Simulation summary

Within r2SCAN, BaLaSbO5 (P21) is found to have a volume of 15.2 Å³/atom.